Computed values

Crystal; Space group; Functional; Density of states within about 0.4 eV of the Fermi level [states/eV per atom]
intermetallic Ca2Zn3Al; Cm; r2SCAN+SOC; 0.442